Calculated properties

GaLiTeS (Pna2₁), temperature: 600, bands: hse06, carriers: electrons, doping: 19 / r²SCAN's bands fitted to HSE06's (with spin-orbit coupling) / Eg of the adopted band structure in HSE06 with spin-orbit interaction: 3.01 eV
InScS₃ (Cmc2₁) / r²SCAN's bands fitted to HSE06's (with spin-orbit coupling) / Eg of the adopted band structure in HSE06 with spin-orbit interaction: 2.67 eV
BiLi₅S₄ (Immm) / r²SCAN's bands fitted to HSE06's (with spin-orbit coupling) / Eg of the adopted band structure in HSE06 with spin-orbit interaction: 1.87 eV
CuInSiS4 (I-4) / r²SCAN's bands fitted to HSE06's (with spin-orbit coupling) / Eg of the adopted band structure in HSE06 with spin-orbit interaction: 2.81 eV
NaNiIO6 (P312) / r²SCAN's bands fitted to HSE06's (with spin-orbit coupling) / Eg of the adopted band structure in HSE06 with spin-orbit interaction: 3.18 eV
Bi3InSe6 (R3m) / r²SCAN's bands fitted to HSE06's (with spin-orbit coupling) / Eg of the adopted band structure in HSE06 with spin-orbit interaction: 0.30 eV
Ga₄GeSb₂S (I-42m) / r²SCAN's bands fitted to HSE06's (with spin-orbit coupling) / Eg of the adopted band structure in HSE06 with spin-orbit interaction: 0.64 eV
chalcopyrite LISe / r²SCAN's bands fitted to HSE06's (with spin-orbit coupling) / Eg of the adopted band structure in HSE06 with spin-orbit interaction: 2.46 eV
Pb₂Sb₂Te₄S (P-3m1) / r²SCAN's bands fitted to HSE06's (with spin-orbit coupling) / Eg of the adopted band structure in HSE06 with spin-orbit interaction: 0.24 eV
wurtzite InP (P63mc) / r²SCAN's bands fitted to HSE06's (with spin-orbit coupling) / Eg of the adopted band structure in HSE06 with spin-orbit interaction: 1.46 eV
AgSrTeF (P4/nmm) / r²SCAN's bands fitted to HSE06's (with spin-orbit coupling) / Eg of the adopted band structure in HSE06 with spin-orbit interaction: 2.06 eV
Ag2InAlSe2S2 (C2) / r²SCAN's bands fitted to HSE06's (with spin-orbit coupling) / Eg of the adopted band structure in HSE06 with spin-orbit interaction: 1.93 eV
ZnLi₂SiTe₄ (I-42m) / r²SCAN's bands fitted to HSE06's (with spin-orbit coupling) / Eg of the adopted band structure in HSE06 with spin-orbit interaction: 1.56 eV
BeCu₂GeS₄ (I-42m) / r²SCAN's bands fitted to HSE06's (with spin-orbit coupling) / Eg of the adopted band structure in HSE06 with spin-orbit interaction: 1.64 eV
GaAg₂BTe₄ (I-4) / r²SCAN's bands fitted to HSE06's (with spin-orbit coupling) / Eg of the adopted band structure in HSE06 with spin-orbit interaction: 1.43 eV
CuBe2GaTe4 (I-42m) / r²SCAN's bands fitted to HSE06's (with spin-orbit coupling) / Eg of the adopted band structure in HSE06 with spin-orbit interaction: 1.29 eV